Computed values

| Compound | System | Method | Remark | Result |
|---|---|---|---|---|
| methyl-functionalized amorphous SiO2 (model of SiOCH) with 2.8 Si-CH3/nm² and 1.4 OH/nm² | reaction O-H* + Co(iPr-amd)2 → O-Co(iPr-amd)* + HiPr-amd (Co(iPr-amd)2 = bis(N,N'-diisopropylacetamidinato)cobalt) at a full inhibitor layer of (dimethylamino)trimethylsilane (bound by SiMe3(NMe2) + H* → SiC3H9* + C2H7N; 0.7 per nm²), 1.45 nm² surface unit cell | optB88-vdW//r2SCAN+rVV10 | not checked against measurements; one patch of a glass that a learned potential made; the slab may have a lower form | ΔE, separated reactants → separated products 0.06 eV |
| hydroxylated ZrO2(-111) in the monoclinic phase, with 4.5 bridging OH/nm² | reaction O-H* + Ru(cymene)(chd) → O-Ru(chd)(cymene·H)* (Ru(cymene)(chd) = (1,3-cyclohexadiene)(p-cymene)ruthenium), 1.33 nm² surface unit cell | ωB97M-V//r2SCAN+rVV10 | not checked against measurements | reaction energy from the separated reactants to the adsorbed products 0.09 eV |
| bare Ru(0001) slab | reaction C2H5S* → C2H5* + S* at a full inhibitor layer of diethyl sulfide (bound by Et2S → C2H5S* + C2H5*; 2.5 per nm²), 1.57 nm² surface unit cell | r2SCAN+rVV10 | this method missed its lab check on layers' densities and losses; the products may lie far above their lowest places | heat of reaction at the DFT energy level (ΔE), to adsorbed products -0.40 eV |
| bare TiN(100) | reaction Y(MeCp)3 → C18H20Y* + H* (by C-H scission, on the surface's metal atoms; Y(MeCp)3 = tris(methylcyclopentadienyl)yttrium) at a full inhibitor layer of aniline (bound by aniline → C6H6N* + ½ H2; 4.5 per nm²), less one molecule per cell,, 1.78 nm² cell | optB88-vdW//r2SCAN+rVV10 | not checked against measurements; other bonds change too | reaction energy from the separated reactants to the adsorbed products 0.70 eV |